Task: estimate the r²SCAN+rVV10 result for amorphous 43.9Bi2O3–44.6ZrO2–11.5BaO (mol%) (remark: a learned potential made the glass; the cells have voids).
Answer: phonon heat capacity Cv(500 K) in the harmonic approximation 0.313 J g⁻¹ K⁻¹ and phonon heat capacity Cv(600 K) in the harmonic approximation 0.320 J g⁻¹ K⁻¹